Formula  Case  Theory  Remark  Result
amorphous SiO2 with 4.1 OH per nm²  band of the Si-O stretch of OH bonded to Si (mixed with the motion of the slab's own bonds; one mode per cell) at the reacting site after the step O-H* + (O)2HfCl2* → (O)3HfCl* + HCl (earlier: HfCl4 binds at O-H and loses Cl as HCl, then the grafted group loses Cl as HCl to another O-H), 1.5 nm² cell  DFT-PBEsol  not checked against measurements; one small patch, and a learned potential made the glass; the product may have lower forms; rough, from few k-points  infrared intensity (per cell, summed over both in-plane directions) 38 km/mol
otherwise H-covered Si(110)  band of the symmetric stretch of H bonded to two Si (one mode per cell) at the reacting site after the step Si2H5* → SiH* + SiH4(g) (at two bonded surface atoms (Si-Si2H5 and Si-H)), 1.3 nm² cell  r²SCAN+rVV10  not checked against measurements; this method's intensities are noisy on Si and Ge, and weak ones by twofold or more; the product may have lower forms  infrared intensity (per cell, field normal to the surface) 1.4 km/mol
β-phase Si3N4 (0001) surface with areal densities of 6.0 NH2/nm² and 6.0 NH/nm²  band of the symmetric N-H stretch of weakly hydrogen-bonded NH2 bonded to Si (4 modes per cell) at the reacting site before the step N-MoF5* + N2H4 → N-MoF4(NHNH2)* + HF (earlier: MoF6 binds at N-H and loses F as HF; one surface proton had also moved), 1.5 nm² cell  r²SCAN+rVV10  not checked against measurements  infrared intensity (per cell, field normal to the surface) 26 km/mol
(OH + H)/Ge(100)-(2×1) with one pair on every dimer and all pairs oriented alike along the row  band of the Ge-H stretch of GeH bonded to three Ge (3 modes per cell) at the reacting site before the step O-H* + HfCl4 → O-HfCl3* + HCl, 1.3 nm² cell  DFT-PBEsol  not checked against measurements  infrared intensity (per cell, field normal to the surface) 51 km/mol
4H-SiC(0001), with one OH on each top Si atom  band of the bend of OH bonded to Si (the higher in wavenumber of 2 such; one mode per cell), 1.0 nm² cell  rev-vdW-DF2  not checked against measurements; an idealized termination  infrared intensity (per cell, field normal to the surface) 370 km/mol
hydroxylated alpha-Al2O3 (0001) carrying 15.3 × 10¹⁴ bridging OH/cm²  band of the antisymmetric Mo-F stretch of F bonded to Mo (the lower in wavenumber of 2 such; 2 modes per cell) at the reacting site after the step O-MoF5* + H2O → O-MoF4(OH)* + HF (earlier: MoF6 binds at O-H and loses F as HF), 1.4 nm² cell  DFT-PBEsol  not checked against measurements; the product may have lower forms; less sure, as it couples to atoms that were held  infrared intensity (per cell, field normal to the surface) 34 km/mol
Cu(111) (clean)  band of the N-H stretch of NH bonded to C and two Cu (one mode per cell) at the reacting site after the step aniline → NHPh* + H* (aniline dissociates at a bond to H), 0.9 nm² cell  r²SCAN+rVV10  not checked against measurements; the product may have lower forms  infrared intensity (per cell, field normal to the surface) 3.2 km/mol
a-InGaZnO4 terminated by OH at an areal density of 6.9 nm⁻²  band of the bend of OH bonded to Ga (the higher in wavenumber of 2 such; one mode per cell), 1.2 nm² cell  DFT-PBEsol  not checked against measurements; one small patch, and a learned potential made the glass; rough, from few k-points  infrared intensity (per cell, summed over both in-plane directions) 92 km/mol
(-111) facet of monoclinic HfO2 hydroxylated to 2.3 terminal and 2.3 bridging OH sites per nm²  band of the symmetric Si-C stretch of CH3 bonded to Si (one mode per cell) at the reacting site after the step O-H* + SiMe3Cl → O-SiMe3* + HCl, 1.3 nm² cell  DFT-PBEsol  not checked against measurements; the product may have lower forms; rough, from few k-points  infrared intensity (per cell, summed over both in-plane directions) 3.0 km/mol